PBEsol predicts that LiYSeTe (space group P3m1) has a C13 of 21.95 GPa, a C33 of 52.26 GPa, a C44 of 3.71 GPa and a Voigt-Reuss-Hill Poisson ratio ν_VRH of 0.363.
optPBE-vdW gives ZrSnPtS6 (space group P3m1) a C13 of 11.58 GPa, a C33 of 25.74 GPa, a C44 of 8.72 GPa and a Voigt-Reuss-Hill Poisson ratio ν_VRH of 0.234.
PBEsol gives CsRb2TeF (space group P4/mmm) a C13 of 8.24 GPa, a C33 of 43.04 GPa, a C44 of 8.38 GPa, a Voigt-Reuss-Hill Poisson ratio ν_VRH of 0.252, an aggregate compressional wave velocity VP of 2.852 km s⁻¹ and a speed of sound (shear waves, polycrystal) of 1.642 km s⁻¹.
PBEsol predicts that ScIn4N5 (space group I4/m) has a C13 of 129.8 GPa, a C33 of 281.9 GPa, a C44 of 125.4 GPa, a Voigt-Reuss-Hill Poisson ratio ν_VRH of 0.263, an aggregate compressional wave velocity VP of 6.453 km s⁻¹ and a speed of sound (shear waves, polycrystal) of 3.657 km s⁻¹.
PBEsol gives Ca3AsIBr2 (space group P4/mmm) a C13 of 11.95 GPa, a C33 of 91.77 GPa, a C44 of 17.07 GPa, a Voigt-Reuss-Hill Poisson ratio ν_VRH of 0.238, an aggregate compressional wave velocity VP of 4.190 km s⁻¹ and a speed of sound (shear waves, polycrystal) of 2.457 km s⁻¹.
PBEsol gives KNaSbH (space group P3m1) a C13 of 2.47 GPa, a C33 of 28.53 GPa, a C44 of 2.85 GPa, a Voigt-Reuss-Hill Poisson ratio ν_VRH of 0.297, an aggregate compressional wave velocity VP of 2.991 km s⁻¹ and a speed of sound (shear waves, polycrystal) of 1.607 km s⁻¹.
PBEsol predicts that Zr2Pd2AlSb (space group I-42d) has a C13 of 97.72 GPa, a C33 of 195.1 GPa, a C44 of 66.79 GPa, a Voigt-Reuss-Hill Poisson ratio ν_VRH of 0.304, an aggregate compressional wave velocity VP of 5.309 km s⁻¹ and a speed of sound (shear waves, polycrystal) of 2.818 km s⁻¹.
PBEsol predicts that B2CS (space group I-42d) has a C13 of 108.0 GPa, a C33 of 477.9 GPa, a C44 of 249.3 GPa, a Voigt-Reuss-Hill Poisson ratio ν_VRH of 0.130, an aggregate compressional wave velocity VP of 12.79 km s⁻¹ and a speed of sound (shear waves, polycrystal) of 8.341 km s⁻¹.
PBEsol gives RaPtBr6 (space group R-3m) a C13 of 17.85 GPa, a C33 of 59.13 GPa, a C44 of 15.81 GPa, a Voigt-Reuss-Hill Poisson ratio ν_VRH of 0.299, an aggregate compressional wave velocity VP of 2.274 km s⁻¹ and a speed of sound (shear waves, polycrystal) of 1.218 km s⁻¹.
PBEsol predicts that TaPdS2 (space group P-6m2) has a C13 of 89.15 GPa, a C33 of 462.1 GPa, a C44 of 25.15 GPa, an unscreened plasma energy averaged over polarisation directions of 3.394 eV, a Drude ħω_p (ab-plane component) of 3.500 eV and an ωp ∥ c of 3.173 eV.
PBEsol predicts that Nb2Pb (space group I4/mmm) has a C13 of 103.4 GPa, a C33 of 240.9 GPa, a C44 of 85.14 GPa, a Voigt-Reuss-Hill Poisson ratio ν_VRH of 0.281, an aggregate compressional wave velocity VP of 4.789 km s⁻¹ and a speed of sound (shear waves, polycrystal) of 2.642 km s⁻¹.
PBEsol gives MoRu3Co2 (space group P-6m2) a C13 of 174.8 GPa, a C33 of 543.0 GPa, a C44 of 130.7 GPa, a maximum spin magnetic moment on a single atom of 1.076 μB, a Voigt-Reuss-Hill Poisson ratio ν_VRH of 0.289 and an aggregate compressional wave velocity VP of 6.535 km s⁻¹.
PBEsol gives BaMgTe2 (space group R-3m) a C13 of 29.24 GPa, a C33 of 65.31 GPa, a C44 of 23.06 GPa, a Voigt-Reuss-Hill Poisson ratio ν_VRH of 0.301, an aggregate compressional wave velocity VP of 3.498 km s⁻¹ and a speed of sound (shear waves, polycrystal) of 1.865 km s⁻¹.
PBEsol predicts that BeMgSn2P4 (space group I-42m) has a C13 of 54.25 GPa, a C33 of 89.65 GPa, a C44 of 48.09 GPa, a Voigt-Reuss-Hill Poisson ratio ν_VRH of 0.278, an aggregate compressional wave velocity VP of 5.633 km s⁻¹ and a speed of sound (shear waves, polycrystal) of 3.122 km s⁻¹.
PBEsol gives YRhH6 (space group R-3m) a C13 of 47.89 GPa, a C33 of 129.7 GPa, a C44 of 42.54 GPa, a Voigt-Reuss-Hill Poisson ratio ν_VRH of 0.248, an aggregate compressional wave velocity VP of 5.388 km s⁻¹ and a speed of sound (shear waves, polycrystal) of 3.120 km s⁻¹.
PBEsol predicts that HgAlSeI (space group P3m1) (remark: doubtful: it relaxed to a cell whose proportions differ from the given one's by over 8%) has a C13 of 5.68 GPa, a C33 of 19.01 GPa, a C44 of 4.56 GPa, a Voigt-Reuss-Hill Poisson ratio ν_VRH of 0.263, an aggregate compressional wave velocity VP of 2.304 km s⁻¹ and a speed of sound (shear waves, polycrystal) of 1.307 km s⁻¹.
HSE06 predicts that MoNi (space group P4/mmm) has a C13 of 198.1 GPa, a C33 of 367.9 GPa, a C44 of 153.2 GPa, a Voigt-Reuss-Hill Poisson ratio ν_VRH of 0.318, an aggregate compressional wave velocity VP of 6.365 km s⁻¹ and a speed of sound (shear waves, polycrystal) of 3.286 km s⁻¹.
HSE06 predicts that TiGa2Al (space group I-4m2) has a C13 of 47.67 GPa, a C33 of 229.0 GPa, a C44 of 88.33 GPa, a Voigt-Reuss-Hill Poisson ratio ν_VRH of 0.192, an aggregate compressional wave velocity VP of 6.382 km s⁻¹ and a speed of sound (shear waves, polycrystal) of 3.941 km s⁻¹.
HSE06 gives CaCdOS (space group P63mc) a C13 of 46.49 GPa, a C33 of 112.0 GPa, a C44 of 29.26 GPa, a Voigt-Reuss-Hill Poisson ratio ν_VRH of 0.304, an aggregate compressional wave velocity VP of 5.097 km s⁻¹ and a speed of sound (shear waves, polycrystal) of 2.705 km s⁻¹.
rev-vdW-DF2 predicts that PdO2 (space group P-3m1) has a C13 of 29.90 GPa, a C33 of 43.18 GPa, a C44 of 18.83 GPa and a Voigt-Reuss-Hill Poisson ratio ν_VRH of 0.240.
PBEsol gives Cd3Mg5S6Se2 (space group P3m1) a C13 of 39.53 GPa, a C33 of 87.21 GPa, a C44 of 15.03 GPa, a Voigt-Reuss-Hill Poisson ratio ν_VRH of 0.361, an aggregate compressional wave velocity VP of 4.762 km s⁻¹ and a speed of sound (shear waves, polycrystal) of 2.218 km s⁻¹.
HSE12s predicts that MgPtPd2 (space group P4/mmm) has a C13 of 138.6 GPa, a C33 of 195.9 GPa, a C44 of 76.64 GPa, a Voigt-Reuss-Hill Poisson ratio ν_VRH of 0.355, an aggregate compressional wave velocity VP of 4.311 km s⁻¹ and a speed of sound (shear waves, polycrystal) of 2.041 km s⁻¹.
PBEsol predicts that ordered ZrIn0.5Al0.5 (space group I-4m2) has a C13 of 49.30 GPa, a C33 of 183.0 GPa, a C44 of 42.32 GPa, an unscreened plasma energy averaged over polarisation directions of 2.981 eV, a Drude ħω_p (ab-plane component) of 2.555 eV and an ωp ∥ c of 3.689 eV.
PBEsol gives MoGaO4 (space group I41md) a C13 of 164.0 GPa, a C33 of 412.2 GPa, a C44 of 100.4 GPa, a maximum spin magnetic moment on a single atom of 0.513 μB, a Voigt-Reuss-Hill Poisson ratio ν_VRH of 0.325 and an aggregate compressional wave velocity VP of 7.463 km s⁻¹.